Simulation summary

Calculations on [In(NH3)6]³⁺ in aqueous solution (singlet with an octahedral ligand arrangement) with B3LYP-D4/C-PCM with no outer waters yield a r(N–H) for the most positive H of 1.025 Å, a ZPE of 601.6 kJ/mol, an In–L sym. str. harmonic freq. of 403 cm^-1 and a coordination number of the In center of 6. Calculations on the aqueous CH3N4⁺ ion (singlet, protonated at ring N ×2; ligand, in any protonation state: tetrazolate) with B3LYP-D4/C-PCM with no outer waters yield a r(N–H) for the most positive H of 1.027 Å and a ZPE of 158.2 kJ/mol. Calculations on aqueous N2H5⁺ (singlet, protonated at amine N; ligand, in any protonation state: hydrazine) with B3LYP-D4/C-PCM with no outer waters yield a r(N–H) for the most positive H of 1.031 Å and a ZPE of 177.8 kJ/mol. Calculations on aqueous [Cu(C3H4N2)(OH)] (linear, singlet, ligand bound by 1 ring N, protonated at ring N; ligand, in any protonation state: pyrazole) with B3LYP-D4/C-PCM with no outer waters yield a r(N–H) for the most positive H of 1.018 Å, a ZPE of 223.7 kJ/mol and a coordination number of the Cu center of 2. Calculations on [Cu(C2H3N3)2]⁺(aq) (linear, singlet, ligand bound by 2 ring N, protonated at ring N ×2; ligand, in any protonation state: 1,2,4-triazole) with B3LYP-D4/C-PCM with no outer waters yield a r(N–H) for the most positive H of 1.021 Å, a ZPE of 326.2 kJ/mol and a coordination number of the Cu center of 2. With B3LYP-D4/C-PCM with no outer waters, we obtain for the aqueous C6H6N3⁺ ion (singlet, protonated at ring N ×2; ligand, in any protonation state: benzotriazole) a r(N–H) for the most positive H of 1.024 Å and a ZPE of 315.8 kJ/mol. Calculations on the aqueous CH4N5⁺ ion (singlet, protonated at ring N ×2; ligand, in any protonation state: 5-aminotetrazolate) with B3LYP-D4/C-PCM with no outer waters yield a r(N–H) for the most positive H of 1.023 Å and a ZPE of 201.0 kJ/mol. Calculations on aqueous [Pb(NH3)6]²⁺ (distorted pentagonal pyramidal, singlet) with B3LYP-D4/C-PCM with no outer waters yield a r(N–H) for the most positive H of 1.023 Å, a ZPE of 578.5 kJ/mol and a coordination number of the Pb center of 6. With B3LYP-D4/C-PCM with no outer waters, we obtain for [Ru(NH3)6]³⁺ in aqueous solution (spin-1/2 octahedral complex) a r(N–H) for the most positive H of 1.027 Å, a ZPE of 622.9 kJ/mol, a Ru–L sym. str. harmonic freq. of 476 cm^-1 and a coordination number of the Ru center of 6. Calculations on aqueous [Ni(NH3)6]²⁺ (octahedral, triplet) with B3LYP-D4/C-PCM with no outer waters yield a r(N–H) for the most positive H of 1.023 Å, a ZPE of 598.3 kJ/mol, a Ni–L sym. str. harmonic freq. of 356 cm^-1 and a coordination number of the Ni center of 6. With B3LYP-D4/C-PCM with no outer waters, we obtain for water-solvated CH4N2O (singlet; ligand, in any protonation state: urea) a r(N–H) for the most positive H of 1.014 Å and a ZPE of 162.2 kJ/mol. Calculations on the aqueous NH4⁺ ion (singlet) with B3LYP-D4/C-PCM with no outer waters yield a r(N–H) for the most positive H of 1.029 Å and a ZPE of 127.9 kJ/mol. With B3LYP-D4/C-PCM with no outer waters, we obtain for the dication [Sn(NH3)4]²⁺ in water (distorted seesaw, singlet) a r(N–H) for the most positive H of 1.025 Å, a ZPE of 398.5 kJ/mol and a coordination number of the Sn center of 4. Calculations on the doubly charged C10H14N2O8 anion in the aqueous phase (singlet, protonated at amine N ×2; ligand, in any protonation state: ethylenediaminetetraacetate) with B3LYP-D4/C-PCM with no outer waters yield a r(N–H) for the most positive H of 1.050 Å and a ZPE of 687.1 kJ/mol. With B3LYP-D4/C-PCM with no outer waters, we obtain for aqueous C6H22N4⁴⁺ (singlet, protonated at amine N ×4; ligand, in any protonation state: triethylenetetramine) a r(N–H) for the most positive H of 1.030 Å and a ZPE of 840.7 kJ/mol. Calculations on water-solvated C2H3N3 (singlet, protonated at ring N; ligand, in any protonation state: 1,2,3-triazole) with B3LYP-D4/C-PCM with no outer waters yield a r(N–H) for the most positive H of 1.021 Å and a ZPE of 155.2 kJ/mol.